HfTaN (space group P4/nmm, tetragonal), B$_{\mathrm{i}}$; r2SCAN; binding energy of one added B atom -0.74 eV; volume that one added B atom takes up 7.5 Å³; change of the cell's net moment with one B atom added 0.00 μB
HfTa$_2$N (space group P4/nmm, tetragonal), B$_{\mathrm{i}}$; r2SCAN (remark: sensitive to the k-mesh); binding energy of one added B atom 0.63 eV